{"compound": "orthorhombic Ba4Fe2O11Y2", "space_group": "Pmc21", "system": "species: O2, start: crystal", "method": "r2SCAN+U", "remark": "the crystal is unstable", "energy required to liberate one O2 molecule [eV per molecule]": 0.02}